Simulation summary

crystal; system; functional; remark; result
Mg-doped (21-31) twin boundary in hcp Ru; segregant areal density 1.07 nm^-2; r2SCAN; this method missed its lab check; segregation energy at the most stable site, relative to the most stable site in bulk Ru (negative = bound) -0.85 eV
O diffusion along the coincidence interface of Ru(0001) with Ti-terminated TiN(111); matched at 16:13 surface cells, rotated by 13.9°, TiN strained by 0.3% and 0.3%; r2SCAN; "this method missed its lab check; an idealized interface"; E_segr vs the solute in its ground-state site in bulk Ru (<0 = bound) -3.74 eV